DFT results

compound; system; functional; remark; result
reaction Ru(PhEt)(chd)* + O* → Ru(chd)* + cyclo[C(CH2CH3)(O)CHCHCHCHCH]* on Ru(0001) precovered with 7.5 O per nm²; 1.59 nm² cell, PhEt: ethylbenzene, chd: 1,3-cyclohexadiene; harmonic transition-state theory on RPBE//rev-vdW-DF2; "only an estimate, as no saddle converged; may be too fast, as any rise to the separated fragments isn't counted"; "log10 of the forward reaction rate per site in s⁻¹ at unit coverages and 200 °C -11.3; log10 of the forward reaction rate per site in s⁻¹ at unit coverages and 300 °C -7.0; log10 of the forward reaction rate per site in s⁻¹ at unit coverages and 400 °C -4.0"
surface reaction H2O_ads → OH_ads + H_ads on Mo(110) with 6.2 × 10¹⁴ cm⁻² of preadsorbed Br; supercell area of 1.12 nm²; harmonic transition-state theory on RPBE//rev-vdW-DF2; -; "base-10 logarithm of the forward reaction rate constant in s⁻¹ at 200 °C 6.8; base-10 logarithm of the forward reaction rate constant in s⁻¹ at 300 °C 7.8; base-10 logarithm of the forward reaction rate constant in s⁻¹ at 400 °C 8.5; log10 of the reverse rate constant in s⁻¹ at 300 °C, per site at unit coverages -0.4"